Task: estimate the r2SCAN+rVV10 result for Ag1 Cl5 Te1 (Cc).
Answer: shortest Te–Cl distance 2.33 Å and shortest Ag–Cl distance 2.49 Å

Task: estimate the r2SCAN+rVV10 result for alpha-KrF₂.
Answer: shortest Kr–F distance 1.90 Å

Q: What does r²SCAN give for Ir1 La1 Sn2 (Cmcm)?
A: The shortest Ir–Sn distance is 2.56 Å and the shortest La–Sn distance is 3.43 Å.

Q: What does r²SCAN give for Pt8 Sb1 Y2 (Amm2)?
A: The shortest Pt–Sb distance is 2.42 Å, the smallest platinum–platinum separation d_min is 2.64 Å and the shortest Y–Pt distance is 2.88 Å.

Task: estimate the r2SCAN+U result for Np1 O4 Tl2 (I4/mmm).
Answer: shortest Np–O distance 1.88 Å and shortest Tl–O distance 2.98 Å

Q: What does r²SCAN give for Sr3Au4Ge4 (Immm)?
A: The shortest Au–Ge distance is 2.51 Å, the shortest Sr–Au distance is 3.33 Å and the shortest Sr–Ge distance is 3.38 Å.

Q: What does r²SCAN give for B6 Si1 W12 (Im-3)?
A: The smallest boron–boron separation d_min is 1.72 Å, the shortest W–B distance is 2.23 Å and the shortest W–Si distance is 2.71 Å.

Q: What does r2SCAN+U give for Co1 La1 O4 Sr1 (I4mm)?
A: The shortest Co–O distance is 1.90 Å, the shortest La–O distance is 2.41 Å and the shortest Sr–O distance is 2.48 Å.

Q: What does r²SCAN give for Al1 Ga1 Ge2 Sr3 (Imm2)?
A: The shortest Ga–Al distance is 2.48 Å, the shortest Al–Ge distance is 2.54 Å, the shortest Ga–Ge distance is 2.56 Å, the shortest Sr–Ga distance is 3.30 Å and the shortest Sr–Al distance is 3.32 Å.

Q: What does r²SCAN give for La1 Pd2 Zn3 (P6/mmm)?
A: The shortest Pd–Zn distance is 2.65 Å and the shortest La–Pd distance is 3.12 Å.

Task: estimate the r²SCAN result for SrCaAl (C2/m).
Answer: smallest aluminum–aluminum separation d_min 2.70 Å, shortest Ca–Al distance 3.20 Å and shortest Sr–Al distance 3.42 Å

Q: What does r²SCAN give for Au2 Ca1 In4 Sr1 (Amm2)?
A: The shortest Au–In distance is 2.85 Å, the shortest Ca–Au distance is 3.15 Å and the shortest Sr–Au distance is 3.16 Å.

Task: estimate the r2SCAN+U result for Cl6 K1 Mn1 Pu1 (P-31c).
Answer: shortest Mn–Cl distance 2.56 Å, shortest Pu–Cl distance 2.74 Å and shortest K–Cl distance 3.15 Å

Q: What does r²SCAN give for Co1 Cr5 V6 (Immm)?
A: The shortest V–Cr distance is 2.52 Å and the shortest V–Co distance is 2.53 Å.

Q: What does r²SCAN give for Ca2BiHfO6 (R3)?
A: The shortest Hf–O distance is 2.04 Å, the shortest Bi–O distance is 2.20 Å and the shortest Ca–O distance is 2.31 Å.

Q: What does r2SCAN+U give for Co3 Mn3 O16 V2 (P1)?
A: The shortest V–O distance is 1.73 Å, the shortest Co–O distance is 1.83 Å and the shortest Mn–O distance is 1.85 Å.

Task: estimate the r²SCAN result for B14 Be1 Li1 (Imma).
Answer: smallest boron–boron separation d_min 1.68 Å, shortest Be–B distance 1.96 Å and shortest Li–B distance 2.42 Å

Q: What does r2SCAN+rVV10 give for InGaTe3 (P21/c)?
A: The shortest Ga–Te distance is 2.60 Å and the shortest In–Te distance is 2.83 Å.

Q: What does r²SCAN give for Ba8 Sr2 Zn1 (Immm)?
A: The shortest Ba–Zn distance is 3.37 Å and the shortest Ba–Sr distance is 4.23 Å.

Q: What does r²SCAN give for Fe2 Zn20 Zr1 (Fd-3m)?
A: The shortest Fe–Zn distance is 2.44 Å, the smallest zinc–zinc separation d_min is 2.55 Å and the shortest Zr–Zn distance is 2.98 Å.

Q: What does r2SCAN+rVV10 give for As1 Ba1 Fr1 (Pnma)?
A: The shortest Ba–As distance is 3.27 Å and the shortest Fr–As distance is 3.76 Å.

Q: What does r²SCAN give for Ag2 Sc3 (P4/mmm)?
A: The shortest Sc–Ag distance is 2.94 Å and the smallest scandium–scandium separation d_min is 3.29 Å.

Q: What does r²SCAN give for Ca4 Rh7 Sb6 (Im-3m)?
A: The shortest Rh–Sb distance is 2.69 Å and the shortest Ca–Rh distance is 3.09 Å.

Q: What does r2SCAN+U give for F4 K2 Mn1 O3 P1 (P2₁/c)?
A: The shortest P–O distance is 1.48 Å, the shortest P–F distance is 1.59 Å, the shortest Mn–F distance is 1.84 Å and the shortest K–F distance is 2.63 Å.